| Compound | Symmetry | System | Functional | Remark | Result |
|---|---|---|---|---|---|
| single K adatom on a freestanding 1T-PtSe2 monolayer | - | - | DFT-HSE06 | depends on the cell's size; such values missed their lab check | trap level Et − Ev (+1/0) 1.52 eV; trap depth Ec − Et (+1/0) 0.46 eV; vacuum-referenced (+1/0) charge transition level -4.62 eV; trap level Et − Ev (0/−1) 2.25 eV; trap depth Ec − Et (0/−1) -0.27 eV; vacuum-referenced (0/-1) charge transition level -3.88 eV |
| an adatom of O on free-standing monolayer ZrNCl (β) | - | - | r2SCAN+rVV10 + spin-orbit coupling | the same atoms are lower as another defect; one charge is never the lowest in HSE06 (negative U); such values missed their lab check | trap level Et − Ev (0/−1) 2.14 eV; trap depth Ec − Et (0/−1) 0.05 eV; vacuum-referenced (0/-1) charge transition level -4.81 eV |
| wurtzite AlN | - | Zr-for-Al substitution neighboring a N vacancy, in its lowest form at each charge | DFT-r2SCAN | not checked against measurements | trap level Et − Ev (+1/0) 2.70 eV; pressure dependence of the (+1/0) level above EV, d(ET − EV)/dP 3 meV/GPa; pressure coefficient of the (+1/0) transition level relative to the conduction band, as depth below the CBM 39 meV/GPa |
| zinc-blende GeSi | #216 | B-for-Ge substitution | r2SCAN with HSE06 band edges + a hydrogenic model with r2SCAN's band mass | this method missed its lab check | trap level Et − Ev (0/−1) 0.03 eV; trap depth Ec − Et (0/−1) 1.06 eV |
| ZB InAs | - | C-for-As substitution | r2SCAN+rVV10 with HSE06 band edges + a hydrogenic model with r2SCAN's band mass | spin-orbit coupling matters here, and is left out; this method missed its lab check | trap level Et − Ev (0/−1) 0.02 eV; trap depth Ec − Et (0/−1) 0.40 eV |
| B-Nb2O5 | #15 | P-for-Nb substitution | DD-RSH-CAM | the carriers may be the host's own; a charge may not be stable | trap level Et − Ev (+4/+2) 2.03 eV; trap depth Ec − Et (+4/+2) 2.94 eV |
| Nb on Mo's site beside a vacancy of S in free-standing monolayer 2H-MoS2 | - | - | dielectric-dependent range-separated hybrid r2SCAN | such values missed their lab check | trap level Et − Ev (+1/0) 0.12 eV; trap depth Ec − Et (+1/0) 2.64 eV; vacuum-referenced (+1/0) charge transition level -6.54 eV; trap level Et − Ev (0/−1) 1.13 eV; trap depth Ec − Et (0/−1) 1.62 eV; vacuum-referenced (0/-1) charge transition level -5.53 eV |
| 2H-WSe2 | P63/mmc | Rh on W's site | r2SCAN+rVV10 with HSE06 band edges | less sure for a partly filled d or f shell; a charge may not be stable | trap level Et − Ev (−1/−2) 1.39 eV; trap depth Ec − Et (−1/−2) 0.11 eV |
| wurtzite CdS | P63mc | interstitial F | DFT-HSE06 | a lower state may be missing; this method missed its lab check | trap level Et − Ev (+1/−1) 0.53 eV; trap depth Ec − Et (+1/−1) 1.69 eV |
| excess La atom in non-crystalline Al2SiO5 | - | mean over cells' lowest sites | DFT-r2SCAN | not checked against measurements; a learned potential made the glass; charge or spin leaves the guest in some cells | trap level Et − Ev (+1/0) 3.46 eV |
| Ge_Sn defect in a free-standing 1T-SnS2 monolayer | - | - | DFT-HSE06 | depends on the cell's size; such values missed their lab check | trap level Et − Ev (0/−1) 2.66 eV; trap depth Ec − Et (0/−1) -0.13 eV; vacuum-referenced (0/-1) charge transition level -4.78 eV |
| Bi on Te's site in free-standing monolayer 2H-MoTe2 | - | - | r2SCAN+rVV10 | such values missed their lab check | trap level Et − Ev (+1/0) -0.16 eV; trap depth Ec − Et (+1/0) 1.33 eV; vacuum-referenced (+1/0) charge transition level -5.23 eV; trap level Et − Ev (0/−1) 0.44 eV; trap depth Ec − Et (0/−1) 0.73 eV; vacuum-referenced (0/-1) charge transition level -4.63 eV |